First-principles data

At the NEVPT2 level, LiZnP (lithium zinc phosphide) (space group F-43m) shows a Co²⁺ ⁴A_2 → ⁴T_1(F) transition energy of 0.83 eV and a Co²⁺ ⁴T_1(P) band position of 2.30 eV. According to NEVPT2, CdSiP2 (cadmium silicon diphosphide) (space group Pca2_1) has a Co²⁺ ⁴A_2 → ⁴T_1(F) transition energy of 0.91 eV and a Co²⁺ ⁴T_1(P) band position of 2.37 eV. At the NEVPT2 level, Ag2CdGeS4 (space group I-4) shows a Co²⁺ ⁴A_2 → ⁴T_1(F) transition energy of 0.84 eV and a Co²⁺ ⁴T_1(P) band position of 2.36 eV. According to NEVPT2, half-Heusler LiCdP (ion: Co2+, site: Li) has a Co²⁺ ⁴A_2 → ⁴T_1(F) transition energy of 0.92 eV and a Co²⁺ ⁴T_1(P) band position of 2.38 eV.